Simulation summary

Calculations on Sr$_{3}$Ba$_{3}$SSe$_{3}$Te$_{2}$ in Cm, #8 with AM05 (remark: doubtful: it includes the strain energy of another functional's geometry) yield an excess enthalpy over a mechanical mixture of C2/m Ba$_{6}$SSe$_{3}$Te$_{2}$ and C2/m Sr$_{6}$SSe$_{3}$Te$_{2}$ of 4.028 meV per atom.